First-principles data

Q: What does HSE give for Cu2TiO3 in P21/m?
A: The calculated band gap is 2.28 eV.

Task: estimate the HSE result for LuBiO2I2 in P4mm.
Answer: calculated band gap 2.75 eV

Q: What does r²SCAN give for BaAlF5 in P212121?
A: The calculated band gap is 8.70 eV.

Task: estimate the HSE result for stannite CuZn2InS4 in I-42m.
Answer: calculated band gap 2.05 eV

Task: estimate the an optimally tuned hybrid with spin-orbit coupling result for Cs2MgHgF6 in Fm-3m.
Answer: calculated band gap 7.52 eV

Q: What does GGA-PBE give for UIr2As2 in P4/nmm?
A: The calculated band gap is 0.00 eV.

Q: What does HSE give for RbAuBr2 in I-42m?
A: The calculated band gap is 3.24 eV.

Task: estimate the HSE result for BiBO3 in R3m.
Answer: calculated band gap 4.43 eV